Simulation summary

formula	case	theory	remark	result
S on W's site in free-standing monolayer WS2 (2H) under 2% biaxial compression	-	r2SCAN+rVV10 with spin–orbit coupling	an unsure charge correction; such values missed their lab check	transition level above valence band (-1/-2) 2.34 eV; transition level below conduction band (-1/-2) -0.58 eV; transition level relative to the vacuum level (-1/-2) -3.32 eV
fluorine-terminated (0001) surface of α-quartz SiO₂ (9.7 F atoms per nm²)	etch step (*O)2SiF2 + HCl(g) → (*O)SiClF2 + *OH (HCl breaking the Si-O back bond), 1.44 nm² cell	HSE06-D3(BJ)//r2SCAN+rVV10	one edge is a state of the slab's back	calculated gap of the thin slab with its surface states (before the step) 7.75 eV; highest occupied level of the slab (before the step, relative to vacuum) -10.33 eV; lowest unoccupied level of the slab (before the step, relative to vacuum) -2.58 eV; calculated gap of the thin slab with its surface states (at the transition state) 6.29 eV; calculated gap of the thin slab with its surface states (with the products adsorbed) 7.29 eV
N on C's site with added H near the interface of SiO2 on 4H-SiC(11-20)	2.4 Å into the 4H-SiC from interface 1	HSE06	one site in one model	net spin moment (charge state +1) 1 μB; largest Hirshfeld spin of one atom, on C (charge state +1) 0.56 μB
bimolecular gas-phase exchange ScCl₃ + Al(C₂H₅)₃ → Sc(C₂H₅)Cl₂ + Al(C₂H₅)₂Cl	-	ωB97X-D3(BJ)	-	Sc-C distance (new bond in the first product) 2.11 Å; Sc-C Mayer bond order (new bond in the first product) 1.00; Hirshfeld charge on the Sc in the first product 0.61 e; Al-Cl distance (new bond in the second product) 2.11 Å; Al-Cl Mayer bond order (new bond in the second product) 1.14; Hirshfeld charge on the Al in the second product 0.56 e
aq. reaction yielding SiH₃(NH₂) + Si(NH₂)(OSiH₃)₂(OP(O)(OH)₂) from Si(NH₂)(OSiH₃)₂(NHSiH₃) + H₃PO₄	undissociated molecules at 1 mol/L in pure water, no explicit solvent	DLPNO-CCSD(T)/CBS//B3LYP-D4 plus ωB97M-V/SMD solvation	checked against only a few measurements	Gibbs energy of reaction at 25 °C -40.7 kJ/mol
initially bare β-Si3N4(10-10), after adsorbing 13.6 Cl per nm²	reaction Cl(g) → Cl(surface), 1.32 nm² cell	HSE06//r2SCAN+rVV10	not checked against measurements; a rebuilt layer, which a real surface needn't reach	mean reaction energy (from zero up to this coverage) -2.06 eV
Hf₀.₅Zr₀.₅O₂:Ca (Pca2₁, 6.25% cation-site substitution, 3.12% of O sites vacant for charge balance)	stress-free, one quasi-random Hf15Zr15Ca2O62 cell, single domain, axis 1 the long one and 3 along the polarization as counted from fluorite	r²SCAN	not checked against measurements	elastic constant C11 341 GPa; elastic constant C22 370 GPa; elastic constant C33 376 GPa; elastic constant C23 126 GPa; elastic constant C13 109 GPa; elastic constant C12 137 GPa
fcc Cu Σ3(111)[11̄0] symmetric tilt GB (coherent twin) with Mo solute	substituting for Cu, 6.02 solute atoms per nm²	r2SCAN + Landauer transport	this method missed its lab check on pure metals' clean boundaries; the solute hardly binds there; the solute's site lies off the boundary plane; may not be converged	specific resistance added to the clean boundary's 1.32 fΩ m²; specific resistance 1.34 fΩ m²; mean electron reflection probability 60.0 %; Landauer conductance per area 0.4470 ×10¹⁵ S/m²
alpha-Sb₂Te₃	substitutional Cr on the Sb site (Cr_Sb)	DD-RSH-CAM	this charge state isn't settled	distance from the Cr atom to its nearest neighbour, Te (charge -1) 2.85 Å; displacement of the Cr atom from the lattice site (charge -1) 0.19 Å
amorphous Al₂O₃ with 7.2 OH/nm²	reaction O-H* + MoO2Cl2 → O-MoO2Cl* + HCl at a full inhibitor layer of pivalic acid (bound by tBuCOOH + OH* → C5H9O2* + H2O; 3.6 per nm²), 1.11 nm² cell	HSE06-D3(BJ)//r2SCAN+rVV10	not checked against measurements; one patch of a glass that a learned potential made; other bonds change too; the slab has a lower form	reaction energy (from the separated reactants to the separated products) 2.21 eV
Si(100)-(2×1), with one H on each dimer atom	C atom (in C2H2; bonded to H and C, and to Si of the surface; one of 2 alike) of reacted C2H2 (inserted into a surface Si-Si bond), coverage 0.85 per nm²	r2SCAN on r2SCAN+rVV10 geometries	other products may be lower; less sure, as electrons probably drifted into a level that the hole pulls down	Bader charge of C (with the core hole, counting its charge) -1.46 e; adsorbate's gain of Bader electrons with the core hole (which overstates the charge transfer) 0.52
Co(0001) with adsorbed SiH₃(NiPr₂) and no other surface species or termination layer	coverage 1.19 per nm², intact	r2SCAN+rVV10	at best metastable, as a reacted form is lower in r2SCAN+rVV10	shortest bond from adsorbate H to surface Co 2.00 Å; largest change in C-H bond length on adsorption 0.049 Å; largest change in C-N bond length on adsorption -0.022 Å; largest change in Si-N bond length on adsorption 0.020 Å